{"compound": "MgCaSi2O6 diopside", "method": "r2SCAN", "heat of formation [eV per atom]": -3.19, "experimental value": "formation enthalpy -3210.8 kJ/mol (diopside, 298.15 K)"}
{"compound": "IrBa3C", "space_group": "#71", "method": "r2SCAN+rVV10", "heat of formation [eV per atom]": -0.12}
{"compound": "TiRb2Cl4F2", "space_group": "#12", "system": "(110) facet", "method": "r2SCAN+rVV10", "E_vac − E_CBM with the slab's XC functional [eV]": 4.59, "ionisation potential (IP) with the slab's exchange-correlation functional [eV]": 7.03}
{"compound": "Ta2Ba3O8", "space_group": "#166", "method": "r2SCAN", "ion-clamped dielectric constant (r²SCAN)": 3.46}
{"compound": "PbSnF8", "space_group": "Cmmm", "method": "HSE06", "computed minimum direct energy gap [eV]": 4.35}
{"compound": "WAs2", "space_group": "#12", "method": "r2SCAN+rVV10", "magnetization M [μ_B/atom]": 0.00}
{"compound": "ThCr2Si2-type Ni2BaAs2", "method": "PBE", "heat of formation [eV per atom]": -0.67}
{"compound": "Sr3Ca5Hf4O16", "space_group": "C2", "method": "r2SCAN", "ion-clamped dielectric constant (r²SCAN)": 3.45}
{"compound": "Al2AgCa", "space_group": "#63", "method": "r2SCAN", "magnetization M [μ_B/atom]": 0.00}
{"compound": "Cs3BeF5", "space_group": "I4/mcm", "method": "HSE06", "computed band gap [eV]": 8.04}
{"compound": "Pd3CsTe2", "space_group": "#164", "system": "(01-12) facet", "method": "r2SCAN+rVV10", "WF [eV]": 4.09}
{"compound": "10^19.3 cm⁻³ Be-doped BP from growth at 1100 °C and anion share 0.7", "method": "VASP (PBEsol with hybrid band edges)", "remark": "in holes, at the solubility limit", "log₁₀(doping limit/cm⁻³)": 18.38}
{"compound": "Pd4Ba3P4", "space_group": "#1", "method": "r2SCAN", "magnetization M [μ_B/atom]": 0.00}
{"compound": "Y2IrSn", "space_group": "Fm-3m", "method": "r2SCAN+rVV10", "magnetization M [μ_B/atom]": 0.00}
{"compound": "T2-Al2MgC2", "method": "r2SCAN", "theoretical density [g/cc]": 2.98, "energy relative to the most stable decomposition products [meV/atom]": -35, "cohesive energy [eV per atom]": 5.01}
{"compound": "hexagonal TaSi2", "system": "(0001) facet", "method": "r2SCAN", "remark": "on (0001), nearest to Si and Ta", "EFS(H2 dissociation, adjacent fragments, r²SCAN) [eV]": -0.66}
{"compound": "Pd3Cs2P2", "space_group": "#164", "method": "r2SCAN+rVV10", "mean atomic volume [Å3/atom]": 33.4}
{"compound": "PtBa", "space_group": "#225", "method": "PBE", "heat of formation [eV per atom]": -0.65}
{"compound": "Rh2CsSi2", "space_group": "#139", "system": "non-spin-polarized", "method": "PBE", "mean atomic volume [Å3/atom]": 24.7}
{"compound": "ReVSi4", "space_group": "#123", "system": "(110) facet", "method": "RPBE", "RPBE-calculated carbon adsorption energy ΔE_C* [eV]": 1.74, "RPBE-calculated oxygen adsorption energy ΔE_O* [eV]": -0.85, "difference in energy of adsorption (C minus O) at the GGA-RPBE level [eV]": 2.59}
{"compound": "Na2PtO2", "space_group": "Immm", "method": "r2SCAN", "incompressibility [GPa]": 79}
{"compound": "AlO2H", "space_group": "#31", "method": "r2SCAN", "high-frequency relative permittivity": 3.01, "wavenumber of the lowest optical phonon at the Γ point [cm-1]": 286, "frequency of the highest optical mode at the Γ point (LO–TO splitting included) [cm-1]": 2918}
{"compound": "Ca3Be4Zn2As6", "space_group": "C2/m", "method": "HSE06", "computed minimum direct energy gap [eV]": 2.26}
{"compound": "CsPd3Pb2", "space_group": "P-3m1", "method": "r2SCAN+rVV10", "magnetization M [μ_B/atom]": 0.00}
{"compound": "As in Al12Ga24N36", "method": "HSE06 momentum matrix elements and transition energies", "radiative capture coefficient Cn [10⁻¹³ cm³/s]": 5.09}
{"compound": "BiYO2Cl2", "space_group": "#99", "method": "r2SCAN", "theoretical density [g/cc]": 6.24, "energy relative to the most stable decomposition products [meV/atom]": 14, "cohesive energy [eV per atom]": 4.87}
{"compound": "CdKAs", "space_group": "#129", "method": "r2SCAN", "magnetization M [μ_B/atom]": 0.00}
{"compound": "FrGaF4", "space_group": "I41/a", "method": "r2SCAN", "heat of formation [eV per atom]": -2.92}
{"compound": "CsRb2BN2", "space_group": "P42/mnm", "system": "(101) surface", "method": "r2SCAN+rVV10", "E_surf [J m⁻²]": 0.39}
{"compound": "Pb3Te4", "space_group": "R-3m", "system": "(0001) surface", "method": "r2SCAN", "E_surf [J m⁻²]": 0.14}
{"compound": "NaBa2", "space_group": "I4/mmm", "method": "PBE", "theoretical density [g/cc]": 2.92, "energy relative to the most stable decomposition products [meV/atom]": 31, "cohesive energy [eV per atom]": 1.60, "DOS at EF [per eV per atom]": 1.47}
{"compound": "NdMg2Ni", "space_group": "Cmcm", "system": "(010) surface", "method": "PET-MAD, on structures that it relaxed and DFT didn't", "remark": "on (010), with the saddle 1.22 eV below the gas", "activation energy for dissociative chemisorption of N2(g) (ML potential energies and geometries) [eV]": 0.00}